DFT results

| Formula | Space group | System | Method | Remark | Result |
|---|---|---|---|---|---|
| adsorbate-free cubic-phase TaN(100) with structural distortion | - | In atom (in CH3In; bonded to C, and to Ta of the surface) of reacted InMe3 (split into CH3In (on Ta) and 2 × CH3 (on Ta)), 0.65 nm⁻² coverage | r2SCAN+rVV10 | the thin slab distorts; the surface is metastable, as it has a lower form; other products may be lower | In–C bond length 2.16 Å; d(In–Ta_surf) 2.83 Å; z coordinate relative to the highest non-hydrogen atom of the slab without adsorbate 2.2 Å |
| cubic SiGe | F-43m | Si primary knock-on atom (PKA), 11.9 eV PKA bonded to 4 Ge, 144-atom supercell, 0 K, recoil along [0.27 -0.77 1], 48° from the direction to a bonded neighbor, impact parameter 1.0 Å relative to the Si atom 3.8 Å ahead, single trajectory | HSE06 on r2SCAN geometries | not checked against measurements | maximum potential energy along the trajectory relative to the perfect crystal 10.30 eV |
| a-Al₂O₃ (7.2 OH/nm²) | - | reaction C3H7Cl2Si* + H2 → C3H8Cl2Si + H* at a full inhibitor layer of trichloro(propyl)silane (bound by Si(nPr)Cl3 + H* → SiC3H7Cl2* + HCl; 2.7 per nm²), slab cell with a surface area of 1.11 nm² | optB88-vdW//r2SCAN+rVV10 | r2SCAN+rVV10 missed its lab check on layers' densities and losses; a higher saddle may lie on the way; one patch of a glass that a learned potential made; other bonds change too; the slab has a lower form | transition-state energy relative to the adsorbed state 2.22 eV; ΔE‡ relative to the separated reactants 2.05 eV |
| amorphous Si3N4 with 4.3 NH2 and 4.3 NH per nm² | - | reaction N-H* + Hf(MeCp)2Me2 → N-Hf(MeCp)2Me* + CH4 (Hf(MeCp)2Me2 = dimethylbis(methylcyclopentadienyl)hafnium), 2.33 nm² cell, gas at 10 Pa | transition-state theory on HSE06-D3(BJ)//r2SCAN+rVV10 | not checked against measurements; its edge-sharing tetrahedra may be unusually reactive; one patch of a glass that a learned potential made; the slab has a lower form | E_a,des of the gaseous product at 250 °C (Arrhenius) 0.11 eV; log10 of the first-order rate constant for desorption of the gaseous product in s⁻¹ at 250 °C 12.4 |
| one Ir atom on free-standing monolayer 1H-NbS2 with one S vacancy in the upper face | - | where it lands from above, in a periodic sheet of 47 atoms | rev-vdW-DF2 | - | WF, atom side 6.08 eV |
| isolated neutral Li–Zr diatomic system | - | pair energy minus the sum of the isolated-atom energies, lowest state found | scalar-relativistic Hartree-Fock | not checked against measurements | potential energy of interaction with the atoms 2.4 Å apart 0.229 eV |
| reaction Ti(N(CH3)2)2(NH2)Cl* → Ti(N(CH3)2)2(NH2)* + Cl* on N/Ti-terminated TiN(100) | - | - | r2SCAN+rVV10//rev-vdW-DF2 | the same calculation in rev-vdW-DF2 missed its lab check; the top lies below the separated reactants or products | activation barrier relative to the adsorbed reactant 1.19 eV |
| R-stacked bilayer WSe₂ sliding from the AbA BcB to the AbA CaC configuration | - | site order: bottom to top, uppercase = anion | optB86b-vdW | not checked against measurements; sensitive to the choice of valence shells | energy per unit length of a shear soliton (FK model) 0.937 eV/nm; tensile domain wall energy γ_DW from the Frenkel-Kontorova model 1.464 eV/nm; width of a tensile domain wall in the Frenkel–Kontorova model 6.50 nm |
| initially bare Ge(100), with buckled dimers (p(2×2)), after adsorbing 3.1 Cl per nm² | - | removal of one surface atom as GeCl(g), 1.28 nm² cell | r2SCAN+rVV10 | not checked against measurements; an upper bound | removal energy of the most easily removed site found, with surface species providing any ligands 4.58 eV |
| sinoite (disilicon dinitride oxide) | - | vacancy–hydrogen complex (V_N–Hᵢ), charge +1, spin 1/2, about C1 symmetry, nucleus: O with 2 Si at 1.59 to 1.64 Å, 4.62 Å from the atom with the most spin | DD-PBE0 on HSE06 geometries | this charge is never the stable one | isotropic hyperfine interaction with the oxygen-17 nucleus -16.5 MHz; anisotropic ¹⁷O hyperfine coupling constant b (A∥ = a + 2b) -5.69 MHz; ¹⁷O NQCC -5.04 MHz; site spin magnetisation (Voronoi-cell integration) 0.031 electrons |
| (101) surface of α-cristobalite SiO₂ with a single-silanol density of 4.9 nm⁻² | - | C atom (in a molecule with no bond to the surface; bonded to 2 H, N and C; one of 4 alike) of intact adsorbed Hf(NEtMe)4, 0.61 nm⁻² coverage | r2SCAN ΔSCF on r2SCAN+rVV10 geometries | not checked against measurements; at best metastable, as a reacted form is lower | C 1s binding energy shift relative to C bonded to 2 H, N and C in gas-phase Hf(NEtMe)4 0.08 eV; initial-state part of the C 1s shift (relative to C bonded to 2 H, N and C in gaseous Hf(NEtMe)4) 0.59 eV; final-state (screening) part of the C 1s shift (relative to C bonded to 2 H, N and C in gaseous Hf(NEtMe)4) -0.51 eV |
| diamond cubic elemental silicon | Fd-3m | boron–iron complex (B_Si–Feᵢ), charge +1, spin 2, about Cs symmetry, nucleus: Si with 4 Si at 2.37 to 2.45 Å and 1 Fe at 2.49 Å, 2.49 Å from the atom with the most spin | DD-PBE0 on HSE06 geometries | - | site spin magnetisation (Voronoi-cell integration) 0.073 electrons |
| gaseous Cu(acac)(NCMe) | - | name: (acetonitrile)(acetylacetonato)copper | ωB97M-V without VV10//ωB97X-D3(BJ) | not checked against measurements | isotropic static electronic polarizability 19.4 Å³ |
| 2H-phase MoSe₂ (P63/mmc) with 4.17% Nb-for-Mo substitution (dopant concentration 6.7×10²⁰ cm⁻³) | - | layered bulk, neutral dopants in a periodic supercell, undoped r2SCAN+rVV10 lattice parameters, without SOC | r2SCAN on r2SCAN+rVV10 geometries | the same calculation in HSE06 missed its lab check | optical (conductivity) effective mass of holes in the c direction (undoped host, RBA, same carrier density) 1.31 m_0; optical (conductivity) effective mass of holes normal to the c axis (undoped host, RBA, same carrier density) 0.895 m_0 |
| LaRh2Si2 | I4/mmm | r2SCAN structure | LAK + Boltzmann transport with a constant mean free path | the same calculation in r2SCAN missed its lab check | apparent charge-carrier density from the modulus of the mean Hall constant at 295 K 9.24 ×10²² cm⁻³; Hall-effect mobility at 295 K per nm of carrier mean free path 0.417 cm²/(V s) |
| B_Ta in Al₃Ta(110) (Al-terminated, site depth 1.3 Å) | - | relaxed B position: off-site | RPBE on rescaled rev-vdW-DF2 geometries | the same calculation in rev-vdW-DF2 missed its lab check on pure metals | E_subst for B replacing Ta, with μ(B) = E(BH₃, gas) − (3/2)E(H₂, gas) and μ(Ta) = E(solid Ta) per atom 2.33 eV; ΔE_seg (this site minus the equivalent site at 4.0 Å depth) 0.03 eV |
| freestanding Hf₀.₅Zr₀.₅O₂ membrane with (111) faces and 5 cation layers, derived from the polar oIII polymorph (Pca2_1) | - | pristine surfaces, applied biaxial strain -1.5%, c-axis polarization, Hf and Zr occupying alternate cation planes | r2SCAN+rVV10 | not checked against measurements | mean cation–O bond length for 2-coordinate O on the positively polarized surface 2.02 Å; average Bader charge of O_2c on the P+ surface -1.29 e; mean cation–O bond length for 3-coordinate O on the positively polarized surface 2.16 Å; average Bader charge of O_3c on the P+ surface -1.34 e; mean cation–O bond length for 4-coordinate O on the positively polarized surface 2.17 Å; average Bader charge of O_4c on the P+ surface -1.34 e |
| aqueous conversion of [WO2(C2H3O2)2(OH)2]²⁻ (distorted octahedral, singlet, ligand bound by 2 carboxyl O) to [WO3(C2H3O2)2]²⁻ (octahedral, singlet, ligand bound by 3 carboxyl O) | - | balanced by liquid water; ligand, in any protonation state: acetate | LC-ωPBE-D3(BJ)/SMD//B3LYP-D4 with no outer waters | not checked against measurements | standard ΔG at 25 °C 2.1 kJ/mol |
| gas-phase reaction BI → B + I | - | - | r2SCAN-D4//PBE0-D3(BJ) | not checked against measurements | ΔH_diss(298 K) of the bond 333.8 kJ/mol |
| polar orthorhombic (Pca21) HfO2 with Al on 12.5% of the cation sites and compensating vacancies on 3.12% of the O sites, with the dopants filling adjacent cation planes in turn, normal to the polar phase's a axis | - | stress-free, Hf28Al4O62 cell, uniform polarization reversal with oxygen crossing the cation planes, through Pbcm | r2SCAN+rVV10 | not checked against measurements | ferroelectric switching energy barrier 187.5 meV per formula unit; E_reversed − E_initial (dopants fixed in place) 42.8 meV per formula unit; spontaneous polarisation along c, taken as half the switched charge 82.7 μC cm⁻² |
| a-SiN:H with 20 at.% H (Si₄₄N₆₂H₂₆ model) | - | reaction Si-N + H2S → Si-SH + H-N of one molecule with one Si-N bond, single representative site, d(Si–N) = 1.77 Å, attacked Si coordination: 1 H + 3 N, leaving N coordination: 3 Si, ∠Si–N–Si = 106° and 126° to the breaking bond | r2SCAN+rVV10 | the glass is a bond-switching model; other bonds change too | ΔZPE of reaction (vs. free molecule + bare glass) 0.20 eV |
| solid In(C4H7)3 (C4H7 has SMILES C=C([CH2-])C) | - | chain-like P21/c structure with a 4-formula-unit primitive cell | rev-vdW-DF2 | - | ρ_calc 1.469 g cm⁻³; unique-axis length 9.756 Å |
| aqueous species In(C₆H₈N₃O₂)(H₂O)₃²⁺ | - | octahedral, singlet, ligand bound by 1 amine N, 1 carboxyl O and 1 ring N, protonated at ring N; ligand, in any protonation state: L-histidinate | ωB97M-V/SMD//B3LYP-D4 with 12 explicit outer waters | a structure keeps a stray imaginary mode | total IAO charge on the outer water molecules 0.56 e |
| YF₃ (010) | - | reaction Y* + 3 F* + pyridine(g) → Y vacancy + YF3(py)(g) (py = pyridine) at a top Y atom (originally bonded to 8 F), A = 1.66 nm² per surface cell | r2SCAN+rVV10 | not checked against measurements | net reaction energy per atom removed 5.09 eV |